crystal, space group, system, theory, remark, highest zone-center phonon frequency [cm⁻¹]
CdHgSeTe, Pm, -1.6% uniaxial strain along [001], PBEsol, without LO-TO splitting, 175
AlB4N5, I-4, -, PET-MAD-S 1.6 (machine-learned potential), without LO-TO splitting, 1051